Calculated properties

## ordered AlSb₀.₅P₀.₅ (P-4m2)
HSE06 results
computed VBM–CBM gap: 1.23 eV

## Er₃Co₂Ga₉ (Immm)
r2SCAN results
remark: 4f moments left out
site magnetic moment (max.): 1.10 Bohr magnetons
μ_0M: 0.00 T
magnitude of the spin polarization at the Fermi level: 0.00 %
energy gain of the FM state over the most stable alternative spin configuration: -34 meV per magnetic atom

## ordered Mg₀.₅Zn₀.₅S (P-4m2), Na interstitial (Naᵢ)
the study of a defect (r2SCAN, against HSE06's band edges) results
E_form (mid-gap Fermi level, growth conditions favoring the defect): 0.98 eV
midgap interstitial formation energy E_form relative to the elemental phase: -0.04 eV

## Cu₂CdSiSe₃S (010) (Pmn2₁)
r2SCAN+rVV10 results
surface energy per unit area: 0.33 J/m^2